r²SCAN gives MnPd in Pm-3m (remark: in its own antiferromagnetic order) a net magnetic moment μ of 0.00 μ_B/atom.